Computed values

diamond cubic Si in Fd-3m, In on Si's site next to Se on Si's site, charge 0, spin 1/2, about C3v symmetry, nucleus: Se with 3 Si at 2.48 Å and 1 In at 2.74 Å, part of the defect, 2.48 Å from the atom with the most spin by HSE06 (remark: probably depends on the cell's size; the isotropic part lacks core polarization; in a test radical the isotropic part was over 25% off the all-electron value) => selenium-77 hyperfine interaction tensor eigenvalue closest to zero 1337 MHz, intermediate-magnitude principal value of the ⁷⁷Se hyperfine tensor 1337 MHz, largest-magnitude principal value of the ⁷⁷Se hyperfine tensor 1384 MHz